Calculated properties

| compound | case | functional | remark | ΔQ (-1/-2) [amu^½ Å] | ΔR_max between charge states -1 and -2 [Å] |
|---|---|---|---|---|---|
| 4H-SiC | scandium-vacancy pair (Sc(Si)–V(Si)), hexagonal and quasi-cubic Si sites, net spin 2 μB at charge -1 and 3 μB at charge -2, metastable configuration at charge -1 | HSE06 | the same atoms are lower as another defect; may be a broken-symmetry spin state; the spin is unsure; the pair isn't bound at some charges | 0.64 | 0.08 |